At the WC level, Ge1 Ni1 Ru1 Si1 [Pmn21] (remark: doubtful: it includes the strain energy of another functional's geometry) shows a ΔE_f of -0.48 eV/atom.

According to PBE, Ag1 O3 V1 [Fd-3m] has a ΔE_f of -1.49 eV/atom.

At the PBE level, Al1 Co3 Si1 Y1 [P6/mmm] shows a ΔE_f of -0.57 eV/atom.

At the r2SCAN level, Al1 N6 Sc5 [C2/m] (remark: doubtful: it includes the strain energy of another functional's geometry) shows a ΔE_f of -2.02 eV/atom.

According to r2SCAN, Ca2 O4 Sn1 [Pbam] has a ΔE_f of -2.76 eV/atom.

According to PET-OMAD-S (machine-learned potential), Al4 As1 P3 [Amm2] has a ΔE_f of -0.53 eV/atom.

At the PET-OMat-S (machine-learned potential) level, Al9PtNi2 [P4/mmm] shows a ΔE_f of -0.31 eV/atom.

According to PBEsol+SOC, SnGe3 [P3m1] (remark: doubtful: it includes the strain energy of another functional's geometry) has a ΔE_f of 0.06 eV/atom.

According to SCAN, Mo1 P2 Re1 [P-3m1] has a ΔE_f of -0.30 eV/atom.

According to PW91, Ge1 Si1 [P3m1] has a ΔE_f of 0.03 eV/atom.

At the TPSS level, Cu1 Na1 Sn1 [P63/mmc] (remark: doubtful: it includes the strain energy of another functional's geometry) shows a ΔE_f of 0.02 eV/atom.

At the RPBE level, La2CdGe [Amm2] shows a ΔE_f of -0.55 eV/atom.